Calculated properties

Q: What does r²SCAN give for the (100) pyrochlore Lu2Ru2O7 surface (outermost layer a half layer of Lu2Ru2, subsurface O)?
A: The tensile surface stress τ averaged over in-plane directions is -1.3 N/m.

Q: What does r²SCAN give for the (001) La2AgSn2 surface (C2/m, #12) (outermost layer Sn, subsurface Ag)?
A: The tensile surface stress τ averaged over in-plane directions is 1.4 N/m.

Q: What does r²SCAN give for the (100) surface of Co3GaAl2 (P4/mmm) (ending in half a plane of GaAl2 over 3 Co)?
A: The tensile surface stress τ averaged over in-plane directions is 2.0 N/m.

Task: estimate the r²SCAN result for the (10-10) Ca6Sn2Ge surface (P-62m, #189) (outermost layer a half layer of Ca2Ge, subsurface Ca).
Answer: tensile surface stress τ averaged over in-plane directions 0.5 N/m

Task: estimate the r²SCAN result for the (101) Sc2SbSe surface (Pmmn, #59) (outermost layer SbSe, subsurface 2 Sc).
Answer: tensile surface stress τ averaged over in-plane directions 0.3 N/m

Q: What does r²SCAN give for the (100) surface of FeSnRuO6 (P42nm) (ending in 3 O over FeSnRu)?
A: The tensile surface stress τ averaged over in-plane directions is -0.9 N/m.

Q: What does r²SCAN give for the (011) surface of CoNi2 (Immm) (ending in Ni over Co)?
A: The tensile surface stress τ averaged over in-plane directions is 2.1 N/m.

Q: What does r2SCAN+rVV10 give for the (001) surface of SrLaO (C2/m) (ending in LaO over Sr, Sr, LaO and LaO)?
A: The tensile surface stress τ averaged over in-plane directions is 0.1 N/m.

Q: What does r²SCAN give for the (112) surface of CrFe2Rh (I4/mmm) (ending in CrFe2Rh over CrFe2Rh)?
A: The tensile surface stress τ averaged over in-plane directions is 1.5 N/m.

Task: estimate the r²SCAN result for the (110) surface of Ta3Zn2N (P4132) (ending in 2 Ta over 2 Zn).
Answer: tensile surface stress τ averaged over in-plane directions 1.6 N/m

Task: estimate the r²SCAN result for the (101) surface of PrCo2B2C (I4/mmm) (ending in half a plane of Pr over Co).
Answer: tensile surface stress τ averaged over in-plane directions -0.1 N/m

Task: estimate the r²SCAN result for the (111) Mg5CdS6 surface (C2/m, #12) (outermost layer Mg2S2, subsurface MgCdS2).
Answer: tensile surface stress τ averaged over in-plane directions 0.8 N/m

Task: estimate the r²SCAN result for the (0001) delta-Pd2Al3 surface (P-3m1, #164) (outermost layer Al, subsurface Pd).
Answer: tensile surface stress τ averaged over in-plane directions 1.7 N/m

Task: estimate the r²SCAN result for the (1110) Zn5TeSe4 surface (I-4m2, #119) (outermost layer Zn5TeSe4, subsurface Zn5TeSe4).
Answer: tensile surface stress τ averaged over in-plane directions 0.4 N/m

Task: estimate the r2SCAN+U+rVV10 result for the (011) surface of MnSeO4·5H2O (P-1) (ending in O (out of OH) over half a plane of H, H (out of OH) and H).
Answer: tensile surface stress τ averaged over in-plane directions 0.4 N/m

Q: What does r²SCAN give for the (001) dicobalt boride surface (Pnma, #62) (outermost layer Co, subsurface B)?
A: The tensile surface stress τ averaged over in-plane directions is 2.0 N/m.

Task: estimate the r²SCAN result for the (010) BaIrO2 surface (Cmcm, #63) (outermost layer Ba, subsurface 2 O).
Answer: tensile surface stress τ averaged over in-plane directions 0.8 N/m

Task: estimate the r²SCAN result for the (100) MgPd3Al2 surface (P4/mmm, #123) (outermost layer a half layer of Pd, subsurface MgAl2).
Answer: tensile surface stress τ averaged over in-plane directions 2.0 N/m

Task: estimate the r²SCAN result for the (103) SrAg2Sn2 surface (I4/mmm, #139) (outermost layer Ag, subsurface Sn).
Answer: tensile surface stress τ averaged over in-plane directions -0.3 N/m

Task: estimate the r²SCAN result for the (110) Sr3Hg2 surface (P4/mbm, #127) (outermost layer a half layer of Sr, subsurface Sr).
Answer: tensile surface stress τ averaged over in-plane directions 0.4 N/m

Task: estimate the r²SCAN result for the (10-12) Zr2N2Se surface (P63/mmc, #194) (outermost layer Zr, subsurface N).
Answer: tensile surface stress τ averaged over in-plane directions 0.7 N/m

Q: What does r²SCAN give for the (001) surface of Al2Ti7O15 (C2/m) (ending in half a plane of O over 2 O)?
A: The tensile surface stress τ averaged over in-plane directions is 0.4 N/m.

Q: What does r²SCAN give for the (20-1) Ca3Au2Ga4 surface (C2/m, #12) (outermost layer a half layer of Ca, subsurface Au)?
A: The tensile surface stress τ averaged over in-plane directions is 0.0 N/m.

Task: estimate the r2SCAN+rVV10 result for the (010) BGSe surface (Pc, #7) (outermost layer a half layer of Se, subsurface BaGaSe).
Answer: tensile surface stress τ averaged over in-plane directions 0.4 N/m